According to r²SCAN+rVV10, Tl₂PtCl₆(331) (Fm-3m, cubic) (terminated by 2 Cl (out of TlCl₃) over TlCl (out of TlCl₃) and Pt) has a surface energy of 0.23 J/m2.
At the r²SCAN+rVV10 level, Ge₅Te₆(010) (C2/m, monoclinic) (terminated by half a layer of GeTe₂ over Ge) shows a surface energy of 0.34 J/m2.
According to r²SCAN+rVV10, ordered CdTe₀.₈S₀.₂(11-20) (R3m, rhombohedral) (terminated by Cd₅Te₄S over Cd₅Te₄S) has a surface energy of 0.33 J/m2.
According to r²SCAN+U, Ca₂FeO₃Cl(102) (P4/nmm, tetragonal) (terminated by half a layer of Cl over O, Fe, Ca, O, O, Cl, Ca, Ca, half a layer of Cl and O) has a surface energy of 0.78 J/m2.
At the r2SCAN level, PrMoO₄Br(001) (P-1, triclinic) (terminated by O over Br and Mo) shows a surface energy of 0.48 J/m2.
At the r2SCAN level, Ba₂V₂O₇(11-1) (C2/m, monoclinic) (terminated by 2 O over V) shows a surface energy of 0.44 J/m2.
According to r2SCAN, MnGa₃(111) (P4₂/mnm, tetragonal) (terminated by half a layer of Ga over Ga) has a surface energy of 1.12 J/m2.
According to r2SCAN, the (310) surface of Mn2Ga5 (P4/mbm) (ending in Ga over Mn) has a surface energy of 0.99 J/m2.
According to r2SCAN, NiCuSb₂(0001) (P-3m1, trigonal) (terminated by half a layer of Cu over Sb) has a surface energy of 0.85 J/m2.
At the r2SCAN level, TmPtSi(100) (Pnma, orthorhombic) (terminated by half a layer of Tm over Si, Pt, Pt, Si and 2 Tm) shows a surface energy of 1.75 J/m2.
At the r²SCAN+U level, spinel ZnMn₂O₄(101) (terminated by half a layer of Mn over Zn) shows a surface energy of 1.39 J/m2.
According to r²SCAN+rVV10, ordered Sc₂Te₂.₅Se₀.₅(20-1) (C2/m, monoclinic) (terminated by half a layer of Te over 2 Sc) has a surface energy of 0.62 J/m2.
At the r2SCAN level, Ho₂Zn(SO₄)₂(TeO₃)₂(011) (P-1, triclinic) (terminated by O over half a layer of S₂O₂, O, O and Ho) shows a surface energy of 0.60 J/m2.
According to r²SCAN+rVV10, TaS₅(012) (P2₁/m, monoclinic) (terminated by half a layer of S over S, Ta, S, S, S, half a layer of S and S) has a surface energy of 0.16 J/m2.
At the r2SCAN level, NbBO₄(110) (I4₁/amd, tetragonal) (terminated by 2 O over NbB) shows a surface energy of 1.55 J/m2.
At the r2SCAN level, the (11-1) surface of Ba3Er2Cu2PtO10 (C2/m) (ending in O over BaCu) shows a surface energy of 0.94 J/m2.
According to r2SCAN, ZrAu₃(010) (Pmmn, orthorhombic) (terminated by half a layer of Au over ZrAu) has a surface energy of 1.36 J/m2.
According to r2SCAN, Mn₅Ga₂B₂(001) (Cmce, orthorhombic) (terminated by half a layer of MnGa₂ over B) has a surface energy of 2.04 J/m2.
At the r2SCAN level, ScNi₂Al(100) (Fm-3m, cubic) (terminated by half a layer of Ni over ScAl) shows a surface energy of 2.16 J/m2.
At the r2SCAN level, the (10-10) surface of Cs2HfF6 (P-3m1) (ending in Cs over F) shows a surface energy of 0.20 J/m2.
According to r2SCAN, Ba₄SrCa₈(0001) (R-3m, rhombohedral) (terminated by Ba over Ca and Ca) has a surface energy of 0.44 J/m2.
At the r2SCAN level, Nb₄FeP(110) (P4/mcc, tetragonal) (terminated by half a layer of Nb over Nb) shows a surface energy of 2.61 J/m2.
According to r2SCAN, TbPt₄In(100) (F-43m, cubic) (terminated by half a layer of Tb over 2 Pt) has a surface energy of 1.37 J/m2.
According to r²SCAN+rVV10, Rb₂ZnI₄(011) (P2₁/m, monoclinic) (terminated by Rb over I) has a surface energy of 0.15 J/m2.